First-principles data

We ran HSE06 ΔSCF on the mean line of the regular Si atoms inside the amorphous SiO2 in a stack of SiO2 on Si(110) (model 2) (remark: one small model of the interface; includes this model's interface dipole) and found that its Si 2p binding energy relative to the Si valence band maximum, calibrated to one measured line is 103.14 eV. We ran HSE06 ΔSCF on the mean line of the regular Si atoms inside the Si in a stack of Si₃N₄/Si(111) interface (remark: one small model of the interface) and found that its Si 2p binding energy relative to the Si valence band maximum, calibrated to one measured line is 99.15 eV. We ran LAK ΔSCF on r2SCAN geometries on the mean line of the regular Si atoms 3 to 5.5 Å from the metal in the amorphous SiO2 in a stack of a-SiO₂ between two TiN(001) contacts (1.7 extra O/nm²) (remark: one small model of the interface; the oxide's binding energies are probably too high) and found that its silicon 2p photoelectron binding energy Eb below the Fermi level, calibrated to one experimental reference line is 103.95 eV. We ran HSE06 ΔSCF on the mean line of the regular Si atoms inside the Si in a stack of lanthanum-doped HfO₂/SiO₂ on (001) silicon (remark: one small model of the interface) and found that its Si 2p binding energy relative to the Si valence band maximum, calibrated to one measured line is 99.15 eV. We ran r2SCAN ΔSCF on a Si atom (bonded to 4 O at 1.59 to 1.66 Å; 3.0 Å into the amorphous SiO2 from the electrode's outer plane) in a stack of amorphous SiO₂ sandwiched between W(110) electrodes with 1.8 additional O atoms/nm² (remark: atoms' shifts narrowly missed their lab check; one small model of the interface; the stack has a lower, rebuilt form; the oxide's binding energies are probably too high) and found that its silicon 2p photoelectron binding energy Eb below the Fermi level, calibrated to one experimental reference line is 103.45 eV. When the mean line of the regular Si atoms inside the amorphous SiO2 in a stack of SiO₂/4H-SiC stack with (0001) and (000-1) interfaces (model 2) is calculated with HSE06 ΔSCF (remark: one small model of the interface; includes this model's interface dipole), the binding-energy separation between the Si 2p core level and the 4H-SiC VBM (calibrated with one measured line) is 101.86 eV. We ran r2SCAN ΔSCF on a Si atom (bonded to 4 O at 1.60 to 1.63 Å; 5.4 Å into the amorphous SiO2 from the electrode's outer plane) in a stack of a-SiO₂ between two TaN(001) contacts (4.0 extra O/nm²) (remark: atoms' shifts narrowly missed their lab check; one small model of the interface; the oxide's binding energies are probably too high) and found that its silicon 2p photoelectron binding energy Eb below the Fermi level, calibrated to one experimental reference line is 103.49 eV. We ran HSE06 ΔSCF on the mean line of the regular Si atoms inside the Si0.75Ge0.25 in a stack of SiO₂/relaxed Si₀.₇₅Ge₀.₂₅(001) (remark: one small model of the interface; the alloy is an ordered stand-in) and found that its Si 2p binding energy relative to the Si₀.₇₅Ge₀.₂₅ VBM, calibrated to one measured peak is 99.39 eV. We ran PBEsol ΔSCF on HSE06 geometries on the mean line of the regular Si atoms inside the amorphous SiO2 in a stack of SiO₂/Ge(001) interface (remark: one small model of the interface) and found that its Si 2p peak position in binding energy (zero at the Ge VBM, one-point experimental calibration) is 103.16 eV. When the mean line of the regular Si atoms inside the amorphous SiO2 on the channel's upper face in a stack of Al₂O₃/SiO₂/Si(001) is calculated with r2SCAN ΔSCF on HSE06 geometries (remark: one small model of the interface; includes this model's interface dipole), the Si 2p binding energy relative to the Si valence band maximum, calibrated to one measured line is 103.23 eV. We ran r2SCAN ΔSCF on HSE06 geometries on the mean line of the regular Si atoms inside the amorphous SiO2 in a stack of SiO₂ on polar Al₀.₂₅Ga₀.₇₅N surfaces (remark: one small model of the interface) and found that its Si 2p binding energy relative to the Al₀.₂₅Ga₀.₇₅N VBM, calibrated to one measured peak is 101.11 eV. When the mean line of the regular Si atoms inside the amorphous SiO2 in a stack of monoclinic HfO₂(001)/amorphous SiO₂ stack is calculated with PBEsol ΔSCF on HSE06 geometries (remark: one small model of the interface), the core-level Si 2p binding energy (from the valence band maximum of monoclinic HfO2, calibrated to one measured line) is 101.05 eV.